First-principles data

Q: What does r²SCAN+D3(BJ) give for NbCsNa2O4 [I-42m, no. 121] ((001) in-plane biaxial strain of -3%, no out-of-plane cell relaxation)?
A: The lowest optical-branch frequency at the BZ center (negative for an imaginary mode) is 89.12 cm-1, the mean high-frequency relative permittivity is 2.953, the n_avg (long-wavelength limit, mean over directions) is 1.718 and the birefringence Δn (ne − no) is 0.017.

Q: What does DFT (PBEsol) give for RhSrGe3 [I4mm, no. 107] (at a pressure of 2.5 GPa)?
A: The lowest optical-branch frequency at the BZ center (negative for an imaginary mode) is 106.6 cm-1.